According to HSE12s, Cu10InSn [C2/m] (under biaxial strain of -0.8% in the (010) plane) has an average volume per atom of 13.7 Å³ per atom.

At the GGA-PBEsol level, CdZnSSe [P-4m2] shows an average volume per atom of 23.4 Å³ per atom.